## a-HfO2 (6.7 OH/nm²), reaction O-H* + Si2H6 → O-SiH2(SiH3)* + H2, 1.19 nm² periodic slab model
HSE06-D3(BJ)//r²SCAN+rVV10 results
remark: not checked against measurements; one patch of a glass that a learned potential made
reaction energy (from the separated reactants to the adsorbed products): -0.68 eV
reaction energy (from the separated reactants to the separated products): -0.55 eV
desorption energy of the gaseous product: 0.13 eV

## pristine TiN(100), reaction CHO2* + H2 → HCOOH + H* at a full inhibitor layer of HCOOH (bound by HCOOH → CHO2* + ½ H2; 5.6 per nm²), 10 Pa gas pressure, 1.78 nm² cell
transition-state theory on rev-vdW-DF2//r²SCAN+rVV10 results
remark: r2SCAN+rVV10 missed its lab check on layers' densities and losses; a higher saddle may lie on the way
log10 of the net rate per site in s⁻¹, ignoring competing reactions (150 °C): -24.9
log10 of the net rate per site in s⁻¹, ignoring competing reactions (250 °C): -18.7
log10 of the net rate per site in s⁻¹, ignoring competing reactions (350 °C): -14.5
log10 of the net rate per site in s⁻¹, ignoring competing reactions (450 °C): -11.6

## W(110) (clean surface), (cyclopentadienyl)tris(dimethylamido)zirconium adsorbed on a full inhibitor layer of butanethiol (bound by BuSH → C4H9S* + ½ H2; 6.1 per nm²), 1.48 nm² periodic slab model
r²SCAN+rVV10 results
remark: not checked against measurements
molecular adsorption energy (negative if bound): -0.50 eV

## a-SiO2 (4.1 OH/nm²), reaction RuCpEt(CO)2 → Ru(C5H5)Et(CO)* + CO (RuCpEt(CO)2 = dicarbonyl(cyclopentadienyl)(ethyl)ruthenium) at a full inhibitor layer of acetic acid (bound by AcOH + OH* → C2H3O2* + H2O; 3.4 per nm²), less one molecule per cell,, 10 Pa gas pressure, 1.45 nm² cell
transition-state theory on rev-vdW-DF2//r²SCAN+rVV10 results
remark: not checked against measurements; an unconfirmed saddle; one patch of a glass that a learned potential made; the slab has a lower form; with estimated vibrations
log10 of the rate constant of the reaction from the adsorbed state in s⁻¹ (250 °C): -8.5